DFT results

We ran r²SCAN on MoCo3Si4 [R3] and found that its density of states within about 0.4 eV of the Fermi energy is 0.692 states/eV per atom.
When tantalum replacing niobium (Ta(Nb)) in NbRu2Ni [P4/mmm] (1 of 8 replaced) is calculated with GGA-PBEsol, the density of states within about 0.4 eV of the Fermi energy is 0.833 states/eV per atom.
We ran GGA-PBEsol on aluminum replacing zinc (Al(Zn)) (site 2 of 5) in TiAg3Zn12 [P4/mmm] (4.17% Al substitution) and found that its density of states within about 0.4 eV of the Fermi energy is 0.320 states/eV per atom.
We ran HSE on a neutral Se vacancy (next to 4 Ni) in AuNi5Se8 [F-43m] (28-atom cell) and found that its density of states within about 0.4 eV of the Fermi energy is 0.383 states/eV per atom.
When a neutral platinum antisite on the iridium site (Pt(Ir)) in Sr6IrPt [P-31c] (32 atoms per supercell) is calculated with SCAN+rVV10, the density of states within about 0.4 eV of the Fermi energy is 0.592 states/eV per atom.
We ran r²SCAN on Cu substituting for Co in FeCo2Pt5Ni2 [P4/mmm] (25% Cu) (remark: doubtful: the run may have ended in a false, metastable or unconverged electronic or spin state) and found that its density of states within about 0.4 eV of the Fermi energy is 0.839 states/eV per atom, its spin polarization around the Fermi energy is -58.28 % and its net μ_spin per cell is 19.87 μ_B.
When a neutral hydrogen interstitial defect (H(i)) in BaZnIn6 [P4/mmm] (32 atoms per supercell) is calculated with GGA-PBEsol, the density of states within about 0.4 eV of the Fermi energy is 0.297 states/eV per atom.
We ran GGA-PBEsol on oxygen replacing nitrogen (O(N)) (site 1 of 3) in HfTi5N5 [P-1] (1 of 15 replaced) and found that its density of states within about 0.4 eV of the Fermi energy is 0.468 states/eV per atom.